Simulation summary

| Compound | Symmetry | System | Functional | Remark | Surface energy [J/m2] | observed |
|---|---|---|---|---|---|---|
| orthorhombic CrMnSb$_{2}$O$_{8}$ (100) | Cmmm, orthorhombic | film 9.6 angstroms in thickness | PET-OMat-S (machine-learned potential) | not the ground state | 1.50 | - |
| 2H-Ag (10$\bar{1}$1) | - | film 10.9 angstroms in thickness | SCC-DFTB (tight binding) | - | 1.13 | Ag (Fm-3m): mean surface energy 1.14 J/m² (crystal-vapour) |
| orthorhombic VPd (110) | Pnma, orthorhombic | film 3.9 angstroms in thickness | HISS | doubtful: it includes the strain energy of another functional's geometry | 1.71 | - |
| monoclinic CaZnP (100) | C2/m, monoclinic | film 9.6 angstroms in thickness | rSCAN | doubtful: it includes the strain energy of another functional's geometry | 1.07 | - |
| rhombohedral BaTiF$_{6}$ (11$\bar{2}$0) | R$\bar{3}$m, rhombohedral | film 14.8 angstroms in thickness | HISS+SOC | doubtful: it includes the strain energy of another functional's geometry | 0.20 | - |
| tetragonal CaGa$_{2}$SiN$_{4}$ (100) | I$\bar{4}$2m, tetragonal | film 4.9 angstroms in thickness | PET-OMat-S (machine-learned potential) | - | 1.85 | - |
| cubic SrReF$_{6}$ (110) | Fm$\bar{3}$m, cubic | film 9.2 angstroms in thickness | HSE06 | - | 0.55 | - |
| tetragonal Sr$_{5}$Se$_{4}$Te (100) | I4/m, tetragonal | film 14.9 angstroms in thickness | HSE06 | - | 0.50 | - |
| tetragonal CaCu$_{2}$Zn$_{2}$ (100) | I4/mmm, tetragonal | film 8.2 angstroms in thickness | HSEsol | doubtful: it includes the strain energy of another functional's geometry | 0.99 | - |
| trigonal Al$_{2}$AsSb (11$\bar{2}$0) | P3m1, trigonal | film 10.4 angstroms in thickness | HSE06 | - | 0.55 | - |
| tetragonal NiFe (001) | I4$_{1}$/amd, tetragonal | film 12.4 angstroms in thickness | PBEsol+SOC | doubtful: it includes the strain energy of another functional's geometry | 2.61 | - |
| tetragonal SrY$_{4}$In$_{5}$ (110) | P4/mmm, tetragonal | film 10.6 angstroms in thickness | r2SCAN | - | 0.82 | - |
| LaRhGe | C2/m | (010) surface, 8.8 Å film | TM | doubtful: it includes the strain energy of another functional's geometry | 1.64 | - |
| hexagonal La$_{2}$AsSb (11$\bar{2}$0) | P6$_{3}$/mmc, hexagonal | film 6.6 angstroms in thickness | PBEsol | - | 1.02 | - |
| CaFePN | P4/nmm | (100) surface, 7.3 Å film | r2SCAN | doubtful | 1.64 | - |
| monoclinic KBr$_{2}$ (010) | C2/m, monoclinic | film 7.4 angstroms in thickness | PBEsol | - | 0.12 | - |
| trigonal MgBeZn$_{2}$Te$_{4}$ (11$\bar{2}$0) | P3m1, trigonal | film 8.5 angstroms in thickness | r2SCAN+SOC | doubtful: it includes the strain energy of another functional's geometry | 0.25 | - |
| orthorhombic InNiO$_{3}$ (001) | Pnma, orthorhombic | film 10.2 angstroms in thickness | PBEsol | doubtful | 1.33 | - |
| rhombohedral BaNi$_{3}$ (11$\bar{2}$0) | R$\bar{3}$m, rhombohedral | film 10.2 angstroms in thickness | HISS | doubtful: it includes the strain energy of another functional's geometry | 1.02 | - |
| MoSi2-type Ti$_{2}$Pd (101) | I4/mmm, tetragonal | film 5.9 angstroms in thickness | r2SCAN+SOC | doubtful: it includes the strain energy of another functional's geometry | 2.20 | - |
| RbKBi2O4 | C2 | (100) surface, 6.5 Å film | PBEsol | - | 0.39 | - |
| tetragonal Pt$_{3}$Pd$_{2}$ (110) | I4/mmm, tetragonal | film 7.8 angstroms in thickness | N12 | doubtful: it includes the strain energy of another functional's geometry | 1.88 | - |
| tetragonal BaPdP (110) | I4$_{1}$md, tetragonal | film 12.4 angstroms in thickness | PET-MAD-S 1.6 (machine-learned potential) | - | 0.75 | - |
| rhombohedral La$_{2}$AsTe (10$\bar{1}$0) | R$\bar{3}$m, rhombohedral | film 11.4 angstroms in thickness | PET-OMAD-S (machine-learned potential) | - | 0.91 | - |
| rhombohedral SrIrZn$_{2}$ (11$\bar{2}$0) | R$\bar{3}$m, rhombohedral | film 4.3 angstroms in thickness | PBEsol | - | 0.98 | - |
| Bi2S3 | R-3c | (0001) surface, 9.3 Å film | vdW-DF3-opt2 | doubtful: it includes the strain energy of another functional's geometry | 0.47 | - |
| tetragonal Ca$_{5}$Mg$_{4}$Y (101) | P4/mmm, tetragonal | film 15.2 angstroms in thickness | vdW-DF3-opt1 | doubtful: it includes the strain energy of another functional's geometry | 0.76 | - |
| monoclinic RbCuO$_{2}$ (100) | C2/c, monoclinic | film 9.6 angstroms in thickness | r2SCAN | - | 0.55 | - |
| orthorhombic Rb$_{5}$Au$_{3}$O$_{2}$ (100) | Pbam, orthorhombic | film 14.6 angstroms in thickness | PET-MAD-S 1.6+D3(BJ) (machine-learned potential) | - | 0.43 | - |
| tetragonal Rh$_{4}$Al (110) | I4/m, tetragonal | film 8.4 angstroms in thickness | HISS | doubtful: it includes the strain energy of another functional's geometry | 2.55 | - |
| InGa4P2As3 | I-4m2 | (100) surface, 8.0 Å film | r2SCAN | - | 0.74 | - |
| tetragonal Ru$_{2}$CoCuAl$_{2}$ (110) | P4/mmm, tetragonal | film 8.2 angstroms in thickness | PBEsol | - | 2.28 | - |